First-principles data

Task: estimate the HSE06 result for a C vacancy near the interface of SiO2 on the polar faces of 4H-SiC (6.4 Å into the 4H-SiC from interface 1, the Si face, (0001), of 4H-SiC against SiO2, at a site bonded to 4 Si) (remark: one site in one model; this method missed its lab check).
Answer: isotropic Si-29 hyperfine coupling constant of the atom with the largest spin density, charge state -1 -320.2 MHz